Computed values

* bare W(110), surface W atom (bonded to 10 W, and to In of the adsorbate; level with the adsorbate-free surface's top heavy atom; one of 3 alike) beside the adsorbed product of the step InMe3 → InMe2* + Me*, coverage 0.88 per nm²: r2SCAN on r2SCAN+rVV10 geometries (remark: the product may have lower forms) ground-state Bader charge of W -0.04 e, q_Bader(W) with the core hole (hole charge included) -0.64 e